Ti (P6_3/mmc, no. 194), Ni interstitial; r²SCAN; local magnetic moment on Ni 0 μB; relaxation volume 13.7 Å³; minimum Ni-Ti distance 2.17 Å